Compound; Symmetry; Case; Theory; Result
half-Heusler HoPtSb; -; -; r2SCAN+rVV10; "density 11.54 g/cm3; signed distance to the hull of all other phases (positive above) -183 meV per atom"
α-cadmium diphosphide; -; (100)-oriented surface; r2SCAN+rVV10; specific surface energy 0.62 J/m2
ordered Zr0.75Ti0.25O2; I-42m; -; an optimally tuned hybrid (PBE-based); "optimally tuned αSR 24.1 %; spatial spread of the Wannier orbital on which the hybrid functional is tuned 1.12 Å²"
Ca4RhAu; C2/c; -; r2SCAN; "density 4.50 g/cm3; signed distance to the hull of all other phases (positive above) -8 meV per atom; E_coh 3.39 eV/atom; N(EF) 0.52 per eV per atom"
Fe3CoGa; R-3m; -; r2SCAN; "density 8.33 g/cm3; signed distance to the hull of all other phases (positive above) 38 meV per atom; E_coh 4.45 eV/atom; N(EF) 0.58 per eV per atom"
LiNbO3-type zinc metastannate; R3c; -; r2SCAN; "phononic thermal conductivity κph parallel to the crystallographic a axis at 300 K from the BTE at the r2SCAN level 7.63 W/m-K; phonon thermal conductivity along b at 300 K from r²SCAN Boltzmann transport calculations 7.63 W/m-K; κL along c at 300 K (r2SCAN-BTE) 8.74 W/m-K; mean free path above which phonons carry half of the heat at 300 K (Boltzmann transport, r²SCAN) 59.5 nm; r2SCAN-BTE orientationally averaged lattice thermal conductivity at 300 K in the isotopically pure limit 8.10 W/m-K; τ_4ph⁻¹/τ_tot⁻¹ for heat-carrying modes (r2SCAN-BTE, T = 300 K) 13.1 %"
MoAlSi; P3212; (11-21)-oriented surface; r2SCAN; workfunction 4.52 eV
Mo2Fe3Si; R-3m; -; OFR2; mean atomic volume 12.2 Å^3/atom